| Crystal | Case | Functional | Remark | Initial-state O 1s core-level binding energy shift relative to the O average in the defect-free film [eV] | ΔEB(O 1s, initial state) with respect to the same site in the defect-free cell [eV] |
|---|---|---|---|---|---|
| a-GaZnO (Ga:Zn = 5:1) | O atom (bonded to 3 Ga; 2.84 Å from the defect) at an O vacancy (charge +2; the missing O was bonded to 2 Ga and 1 Zn; nearest metals Ga at 2.1 Å, Ga at 2.5 Å, Zn at 2.6 Å, Ga at 2.9 Å and Ga at 3.3 Å) | DFT-r2SCAN | not checked against measurements; a learned potential made the glass; includes a lasting rearrangement of the glass; without the cell's charged background, about 0.2 eV higher per unit of positive charge; with the core hole its sign may differ | 0.70 | -0.19 |
| a-GaZnO (Ga:Zn = 1:5) | O atom (bonded to 1 Ga and 2 Zn; 3.36 Å from the defect) at an O vacancy (charge 0; the missing O was bonded to 4 Zn; nearest metals Zn at 1.5 Å, Zn at 1.8 Å, Zn at 1.9 Å, Zn at 2.5 Å and Zn at 3.3 Å) | DFT-r2SCAN | not checked against measurements; a learned potential made the glass; with the core hole its sign may differ | 0.16 | 0.04 |
| a-InGaO (In:Ga = 1:5) | O atom (bonded to 1 In and 2 Ga; 3.32 Å from the defect) at interstitial H (charge +1; as a hydroxyl; nearest metals Ga at 2.5 Å, Ga at 2.6 Å, In at 2.7 Å, Ga at 3.2 Å and Ga at 3.4 Å) | DFT-r2SCAN | not checked against measurements; a learned potential made the glass; includes a lasting rearrangement of the glass; without the cell's charged background, about 0.2 eV higher per unit of positive charge; with the core hole its sign may differ | -0.15 | -0.10 |
| amorphous Ga2O3 | O atom (bonded to 3 Ga; 2.79 Å from the defect) at an O vacancy (charge 0; the missing O was bonded to 4 Ga; nearest metals Ga at 1.2 Å, Ga at 1.7 Å, Ga at 2.2 Å, Ga at 2.5 Å and Ga at 3.5 Å) | DFT-r2SCAN | not checked against measurements; a learned potential made the glass; with the core hole its sign may differ | 0.43 | -0.21 |
| amorphous multicomponent oxide with In, Ga and Zn cations in a mole ratio of 10:1:1 | O atom (bonded to 3 In; 3.89 Å from the defect) at interstitial H (charge -1; as a hydroxyl; nearest metals In at 2.5 Å, In at 2.7 Å, In at 2.8 Å, Ga at 2.8 Å and Ga at 2.9 Å) | DFT-r2SCAN | not checked against measurements; a learned potential made the glass; it may ionize in a larger cell; metals trap two of the electrons, and in HSE06 such forms are almost never as stable as charge +1; without the cell's charged background, about 0.2 eV higher per unit of positive charge; with the core hole its sign may differ | -0.70 | -0.13 |
| amorphous multicomponent oxide with In, Ga and Zn cations in a mole ratio of 3:1:1 | O atom (bonded to 3 In; 2.18 Å from the defect) at interstitial H (charge +1; as a hydroxyl; nearest metals Ga at 2.4 Å, In at 2.6 Å, Ga at 2.6 Å, In at 2.9 Å and In at 2.9 Å) | DFT-r2SCAN | not checked against measurements; a learned potential made the glass; without the cell's charged background, about 0.2 eV higher per unit of positive charge; with the core hole its sign may differ | -0.49 | 0.18 |
| amorphous multicomponent oxide with In, Ga and Zn cations in a mole ratio of 2:3:1 | O atom (bonded to 1 In and 2 Ga; 3.94 Å from the defect) at an O vacancy (charge 0; the missing O was bonded to 2 In, 1 Ga and 1 Zn; nearest metals Zn at 1.4 Å, In at 1.8 Å, In at 2.3 Å, Ga at 2.7 Å and Ga at 3.8 Å) | DFT-r2SCAN | not checked against measurements; a learned potential made the glass; with the core hole its sign may differ | 0.01 | -0.08 |
| amorphous multicomponent oxide with In, Ga and Zn cations in a mole ratio of 1:2:1 | O atom (bonded to 1 In, 1 Ga and 1 Zn; 2.66 Å from the defect) at interstitial H (charge -1; as H on metal; nearest metals In at 1.7 Å, Ga at 2.5 Å, Ga at 3.1 Å, Ga at 3.1 Å and In at 3.2 Å) | DFT-r2SCAN | not checked against measurements; a learned potential made the glass; usually not the lowest form at this charge; without the cell's charged background, about 0.2 eV higher per unit of positive charge; with the core hole its sign may differ | -0.48 | -0.12 |